RuAl2 in I4/mmm, (001) surface | PET-MAD | MLIP molecular adsorption energy of CO (MLIP-relaxed structures) -1.23 eV
Mn6Co5Ge in P3m1, (0001) surface | PET-MAD | MLIP molecular adsorption energy of CO (MLIP-relaxed structures) -2.46 eV